| compound | symmetry | functional | result |
|---|---|---|---|
| La2Ni9In | Cmmm | DFT-r2SCAN | mean Bader basin volume (La) 19.8 Å³; mean Bader basin volume (Ni) 13.5 Å³; mean Bader basin volume (In) 18.0 Å³ |
| antiperovskite Lu3AlC | Pm-3m | DFT-r2SCAN | sunlight absorbed by an opaque piece 54 %; daylight through a 10 nm film 28 %; mean interband ε2 from 800 to 2500 nm 18 |
| Hf2Co5GaB2 | P4/mbm | DFT-r2SCAN | elastic constant (C11) 342 GPa; elastic constant (C12) 96.3 GPa; elastic constant (C13) 183 GPa; elastic constant (C33) 357 GPa; elastic constant (C44) 140 GPa; elastic constant (C66) 127 GPa |
| Ba12InSi5 | Immm | DFT-r2SCAN | magnetisation 0.015 T; spin polarisation at Fermi level -65 % |